DFT-PBEsol predicts that MoO4P (Cmcm) (under an applied pressure of 15 GPa) (remark: not the ground state) has a magnetic moment of 0.50 μB per atom.
MS-PBEl gives Ni5Cu (P-6m2) a magnetic moment of 0.60 μB per atom.
DFT-PBEsol predicts that Fe3NiO6 (Cmmm) (uniaxial strain ∥ [001]: -1.5%) has a magnetic moment of 0.24 μB per atom.
DFT-HSE06 gives Mn4Ni5 (I4/mmm) (remark: not the ground state) a magnetic moment of 2.06 μB per atom.
DFT-HSE06 predicts that Br4Cl2Cs2Ru (I4/mmm) has a magnetic moment of 0.22 μB per atom.
PBE+U predicts that Tl14Mn2O9 (P3) has a magnetic moment of 0.00 μB per atom.
HSE06+D3(BJ) predicts that C14H20MnN2O10 (P-1) has a magnetic moment of 0.11 μB per atom.
DFT-PBEsol gives LiLu2O6Ru (C2/m) (using the LiLa2RuO6 cell parameters) a magnetic moment of 0.29 μB per atom.